Simulation summary

monoclinic ordered Hf0.5Ti0.5SSe (space group C2/m, No. 12), neutral point defect Ti_{Hf}, 36-site supercell, all Δμ = 0 relative to the elemental phases by optB88-vdW (remark: doubtful: it includes the strain energy of another functional's geometry) → formation energy 0.86 eV